Calculations on rhombohedral IrRu [R-3m] with PBE yield a density of states within about 0.4 eV of the Fermi energy of 0.976 states/eV per atom.